## IrPtGe6S2 (space group P-1)
r²SCAN results
ħω_p: 2.93 eV
Fermi velocity vF (rms): 4.45 ×10⁵ m/s
ρλ: 27.6 ×10⁻¹⁶ Ω m²
minimum plasma frequency: 2.09 eV
highest plasma frequency ωp in any direction: 3.53 eV
best-axis ρλ: 19.0 ×10⁻¹⁶ Ω m²

## rhombohedral NaTmS₂ (space group R3̄m)
r²SCAN results
principal EFG component Vzz at the Na site: -0.196 ×10²¹ V/m²
EFG asymmetry parameter η at the Na site: 0.00
absolute value of eQV_zz/h at the sodium nucleus: 0.492 MHz
Na NQR frequency ν_NQR (highest line): 0.246 MHz
principal EFG component Vzz at the S site: -0.05 ×10²¹ V/m²
EFG asymmetry parameter η at the S site: 0.00

## triclinic C₁₃H₁₇NO₃ (space group P1̄)
r2SCAN+rVV10 results
C 2p electron count per atom (filled states): 2.8
occupied C 2p band center relative to the valence band maximum: -4.78 eV
H 1s electron count per atom (filled states): 0.7
occupied H 1s band center relative to the valence band maximum: -5.54 eV
O 2p electron count per atom (filled states): 4.7
occupied O 2p band center relative to the valence band maximum: -2.82 eV

## orthorhombic Sr₂MgHfS₅ (space group Cmc2₁)
r²SCAN results
Hf 5d electron count per atom (filled states): 2.5
S 3p electron count per atom (filled states): 5.2
occupied S 3p band center relative to the valence band maximum: -1.85 eV

## monoclinic CsPbLaO₃ (space group P2₁/m)
r2SCAN+rVV10 shifted to the HSE06 gap results
static refractive index n(0): 2.09
high-frequency dielectric constant ε∞: 4.35
real refractive index (589 nm): 2.16
long-wavelength refractive-index anisotropy: 0.108
optical anisotropy Δn (589 nm): 0.120
Abbe's number: 21

## Pd5Bi2 (space group C2/m)
r²SCAN results
first-neighbor distance r(Pd–Bi): 2.81 angstrom
shortest Pd–Pd bond length: 2.87 angstrom

## trigonal ZrGe₂O₆ (space group P3̄1m)
r²SCAN results
O 2p electron count per atom (filled states): 5.0
occupied O 2p band center relative to the valence band maximum: -2.43 eV

## trigonal CdAt₂ (space group P3̄m1)
r2SCAN+rVV10 results
Cd 4d electron count per atom (filled states): 10
occupied Cd 4d band center relative to the valence band maximum: -8.08 eV
At 6p electron count per atom (filled states): 5.5
occupied At 6p band center relative to the valence band maximum: -1.57 eV